{"formula": "MnTaMoIr", "sg": "P4/nmm", "xc": "r2SCAN", "remark": "doubtful", "DOS within ~0.4 eV of EF [states/eV per atom]": 0.684, "electron spin polarization in an energy window around EF [%]": 70.52, "largest atomic spin magnetic moment [Bohr magnetons]": 3.560, "orbital magnetic moment of the most magnetic element [Bohr magnetons]": 0.056, "E − E(F-43m ordering) [meV atom⁻¹]": 26.46}
{"formula": "orthorhombic SrSe2", "sg": "Pnma, #62", "xc": "PBEsol+D3", "remark": "doubtful: the k-mesh, or the interpolation on it, may be too coarse", "DOS within ~0.4 eV of EF [states/eV per atom]": 0.061}